DFT results

clean GaAs(001)-c(4×4)α, reaction PH3(g) → PH2* + H* (dissociative adsorption; PH2 goes to the Ga atom and H to the As atom) at the two atoms of one dimer (bare Ga and bare As), the dimer is the middle one of its block, 1.28 nm² cell
functional: r²SCAN+rVV10
new P-Ga bond length in the product: 2.32 angstrom
new H-As bond length in the product: 1.51 angstrom